| crystal | symmetry | case | method | substitutional energy [eV] |
|---|---|---|---|---|
| VSiC₂ | P3m1, #156 | bismuth dopant on a silicon site (site 2 of 3), on 1 of 12 sublattice sites | MACE-MPA-0 (machine-learned potential) | 3.39 |